According to hybrid DFT (HSE06), O_{C}-V_{C} in 4H-SiC (at the global minimum of its migration energy profile) (remark: a rival form or path lies close; not checked against measurements) has a P_min (q = +2, E_F at VBM), lowest principal value of the elastic dipole tensor P_ij (P > 0 for expansion) of -27.0 eV, a middle eigenvalue of the elastic dipole tensor, charge state +2, E_F at the valence band maximum (positive for lattice expansion) of -3.1 eV and a highest principal component of the elastic dipole tensor, P_max (charge state +2, Fermi level at the valence band maximum, positive for expansion of the host) of 21.9 eV.